Simulation summary

WC run on CuNi, (100) thin film, thickness ≈ 8 Å, indexed as {111} in the underlying cubic cell, Ag substituted for the outermost Cu finished: spin polarisation of the electronic states near the Fermi level = -52.13 %
DFT-LDA run on Mn2NiAu (P4/mmm), (110) surface, 4.2 Å film (remark: doubtful) finished: spin polarisation of the electronic states near the Fermi level = -15.91 %
GGA-PBE run on NiFe (P-6m2), (11-20) surface, 4.9 Å film (remark: doubtful) finished: spin polarisation of the electronic states near the Fermi level = -73.58 %
GGA-PBE run on CrSn2, (0001) thin film, ~7 Å thick, outermost Cr replaced by W finished: spin polarisation of the electronic states near the Fermi level = -12.35 %, max. atomic spin moment ms = 3.422 μB